{"compound": "ordered Ge0.5Si0.5O2", "space_group": "I41md, tetragonal", "system": "ε_[110] = +1%, uniaxial", "method": "DFT (r2SCAN)", "a [Å]": 6.098, "unit-cell parameter c [Å]": 5.536, "crystallographic density Dx [g cm⁻³]": 5.316, "nearest-neighbor distance averaged over all atoms [Å]": 1.783, "distance from oxygen to the closest atom in its first coordination shell [Å]": 1.759, "maximum distance from O to its first-shell neighbors [Å]": 1.881}
{"compound": "SnSi3", "space_group": "P-3m1", "system": "+3% uniaxial strain along [0001]", "method": "MS0", "E(ε) − E(0) [meV/atom]": 11.13, "uniaxial tensile stress (negative in compression) [GPa]": 5.091}
{"compound": "MoTeS4", "space_group": "P2/m, monoclinic", "system": "biaxial ε∥ = +1%, (100) plane", "method": "r²SCAN+rVV10", "DOS within ~0.2 eV of EF [states/eV per atom]": 0.174, "spin polarization ratio near the Fermi energy [%]": 99.81, "maximum local spin moment [Bohr magnetons]": 1.759, "E(ε) − E(0) [meV/atom]": 2.297, "mean in-plane normal stress in the tension-positive convention [GPa]": 1.615}
{"compound": "Tl3In2P3S3", "space_group": "Pmm2, orthorhombic", "method": "DFT (r2SCAN)", "average nearest-neighbor distance around Tl (CN = 4) [Å]": 2.589}
{"compound": "Mg2ScCu3", "space_group": "P4/mmm", "method": "DFT-PBEsol", "formation enthalpy [eV/atom]": -0.13}
{"compound": "CrB-type YGe", "system": "shear strain of +2.4% between the [010] and [100] directions", "method": "DFT-PBEsol", "lowest optical phonon frequency at Γ (imaginary shown as negative) [cm⁻¹]": 108.1}
{"compound": "Sr2As", "space_group": "I4/mmm, tetragonal", "method": "MACE-MPA-0 (machine-learned potential)", "maximum zone-centre vibrational frequency of the computational cell [cm⁻¹]": 143.1}
{"compound": "ordered In0.5Al0.5P", "space_group": "R3m, rhombohedral", "system": "biaxial ε∥ = +2%, (11-20) plane", "method": "DFT (LDA)", "E(ε) − E(0) [meV/atom]": 8.679, "mean in-plane normal stress in the tension-positive convention [GPa]": 3.057}